{"compound": "orthorhombic Sb₂Se₃", "space_group": "Pnma", "system": "Ca incorporated on the Sb sublattice, on the 4c site with 6 Se neighbours at a mean 2.95 Å", "method": "r2SCAN+rVV10", "shortest Ca–Se separation, defect charge +1 [Å]": 2.91, "Ca off-site displacement, q = +1 [Å]": 0.66, "shortest Ca–Se separation, defect charge -1 [Å]": 2.92, "Ca off-site displacement, q = -1 [Å]": 0.31}
{"compound": "Li at an Ti site in a-Ti₃₅Al₁₅N₅₀", "system": "mean over sites", "method": "r²SCAN", "remark": "not checked against measurements; a learned potential made the glass; only 1 site gave a value; sites were chosen for an easy hop of the host's atom", "E_m (hop into adjacent Ti vacancy) [eV]": 0.33}
{"compound": "Ta₂N", "space_group": "P-31m", "system": "interstitial Ir diffusion", "method": "r²SCAN", "remark": "not checked against measurements; a lower, disordered structure isn't counted", "barrier to migration parallel to the (001) plane [eV]": 1.20, "3D migration barrier [eV]": 1.98, "highest saddle-point energy along the Ir diffusion path relative to bulk Ir [eV]": 7.66}
{"compound": "the reaction Ru(C6H6)(chd)* → Ru(cyclo[CCHCHCHCHCH])(chd)* + H* on Ru(10-15) precovered with 5.9 CO per nm²", "system": "1.69 nm² cell, chd: 1,3-cyclohexadiene", "method": "harmonic transition-state theory on rev-vdW-DF2", "remark": "this method missed its lab check on clean surfaces' barriers; an adsorbate's ring lies on the surface, and has nearly left its metal; may be too fast, as any rise to the separated fragments isn't counted", "log10(k_1/s⁻¹), forward step, T = 200 °C": 8.3, "log10(k_1/s⁻¹), forward step, T = 300 °C": 9.2, "log10(k_1/s⁻¹), forward step, T = 400 °C": 9.8}
{"compound": "cadmium-doped ZnS, rocksalt phase, doping level 50% of cation sites", "system": "stress-free, one quasi-random Zn24Cd24S48 cell", "method": "HSE06 on r2SCAN+rVV10 geometries", "remark": "this method missed its lab check", "theoretical bandgap energy (counting any defect levels) [eV]": 2.0}
{"compound": "nitrided SiO₂ on the 4H-SiC{0001} faces", "system": "C atom (bonded to 2 H at 1.09 Å and 2 Si at 1.94 to 1.96 Å; bonded to the added H; 1.3 Å into the amorphous SiO2 from the interface at the Si face (0001) of 4H-SiC) at interstitial H (charge +1; 1.5 Å into the amorphous SiO2 from the interface at the Si face (0001) of 4H-SiC) in a stack", "method": "PBEsol ΔSCF on HSE06 geometries", "remark": "atoms' shifts narrowly missed their lab check; one small model of the interface; includes a wider rearrangement of the stack; atoms move off their sites; includes this model's interface dipole", "C 1s core-level shift relative to the mean binding energy inside defect-free 4H-SiC [eV]": 0.85, "initial-state C 1s CLS vs. the mean line of the defect-free 4H-SiC interior [eV]": 0.23, "final-state contribution to the C 1s core-level shift relative to the mean line inside defect-free 4H-SiC [eV]": 0.62}
{"compound": "c-In₂O₃", "system": "Mg–Mg defect pair (Mg_In–Mg_In), charge -1, spin 1/2, on the In site with 6 O at a mean 2.18 Å and the In site with 6 O at a mean 2.19 Å, about C1 symmetry", "method": "r2SCAN on HSE06 geometries", "remark": "this charge is never the stable one", "summed spin population Σρ(In) [electrons]": -0.01, "summed spin population Σρ(Mg) [electrons]": -0.01, "summed spin population Σρ(O) [electrons]": 1.03}
{"compound": "zircon-type ZrSiO₄", "system": "Na incorporated on the Zr sublattice, with the pure elements as reservoirs", "method": "HSE", "remark": "a hybrid suits this metal reservoir poorly; not checked against measurements", "defect formation enthalpy with the Fermi energy at midgap [eV]": 8.45, "favoured charge state with the Fermi energy at the middle of the band gap [e]": -3, "energy of formation for net charge +1 with the electron chemical potential at the VBM [eV]": 13.03, "energy of formation for net charge -1 with the electron chemical potential at the VBM [eV]": 15.05, "energy of formation for net charge -3 with the electron chemical potential at the VBM [eV]": 18.14}